Calculated properties

Q: What does TASK give for As substituting for Ta in KTaO3 [Pm-3m] (12.5% As)?
A: The computed max. energy gap near E<sub>F</sub> is 2.531 eV and the computed electronic gap between occupied and empty levels is 2.531 eV.
Measurements on undoped KTaO3 (perovskite, Pm-3m) find a band gap of 3.5 eV.

Q: What does DFT-PBEsol give for neutral antisite Ag on the Cu sublattice (next to 2 Ag, 4 Cu, 2 Ni and 4 Sn) in NiAg<sub>5</sub>Cu<sub>6</sub>Sn<sub>4</sub> [Pm, No. 6] (32-atom supercell)?
A: The mean outward relaxation of the nearest neighbours around the defect is 0.054 Å and the max. displacement of host atoms is 0.097 Å.